First-principles data

| Compound | Symmetry | Case | Theory | Remark | Result |
|---|---|---|---|---|---|
| BaAuC8 | Pmmm | - | r²SCAN+rVV10 | - | mean atomic volume 12.7 Å³/atom |
| AlO₉V₃ | P6̄c2 | - | r²SCAN+U | - | ρ_calc 2.52 g/cm^3 |
| Sc2Co3Ge | P63/mmc | (10-13) surface | DFT (r2SCAN) | - | surface energy σ 1.82 J m⁻² |
| Na20Ag4Ge8PoSe27 | P1 | - | HSEsol | - | ΔHf -0.82 eV per atom |
| Hf3Co4Sb3 | P3m1 | - | DFT (r2SCAN) | - | incompressibility 155 GPa |
| CuO₅V₂ | P1 | - | hybrid DFT (HSE06) | - | computed min. direct gap 1.27 eV |
| PoRa | Fm3̄m | - | r²SCAN+rVV10 | - | incompressibility 27 GPa |
| CaHg₂₂Mg₈RuSe₃₂ | P4̄2m | - | r²SCAN+rVV10 | the magnetic order is undecided | max. atomic moment 1.27 Bohr magnetons; magnetization 0.00 T; FM stabilisation energy against the most favourable competing order -2 meV per magnetic atom |
| AsC₃Nb₂Zr₂ | P6₃/mmc | rich: C | DFT (r2SCAN) | - | surface energy γ of the lowest-energy face in its most stable termination at the carbon-rich limit 1.24 J m⁻²; C-rich-limit work function ϕ of the energetically favoured termination of the easiest-to-form face 5.60 eV |
| Ca₄InLi₂O₈Tl (201̄) surface | P2 | - | band alignment in G0W0 (on r²SCAN's bands) | a learned potential puts a cut that couldn't be used 0.39 J/m² lower | ionization energy (G0W0) 6.51 eV; depth of the G0W0 quasiparticle conduction band edge below the vacuum level 2.74 eV; G₀W₀ VBO for holes coming from rutile TiO₂ -1.66 eV; minimum band offset relative to rutile TiO₂ (G0W0) -1.66 eV; G0W0 conduction band offset at the most stable surface relative to rutile TiO₂ 2.05 eV |
| MgBeTe2 | I-42d | - | DFT (r2SCAN) | - | mean atomic volume 27.8 Å³/atom |
| TmNb3MoS8 | P63/mmc | - | DFT (r2SCAN) | - | rigidity modulus 52 GPa; elastic modulus (E) 129 GPa |